Calculations on yttrium vacancy diffusion in Y₇ScO₁₂ (No. 15) (ion charge: 3, path: the easiest) with r2SCAN on a learned potential's paths yield a migration energy for hops restricted to the diffusing species' own sites of 2.50 eV.
Calculations on Sc migration by the vacancy mechanism in BiScS3 (R3c) (charge: 3, path: the easiest) with r2SCAN on a learned potential's paths yield a migration energy for hops restricted to the diffusing species' own sites of 2.43 eV.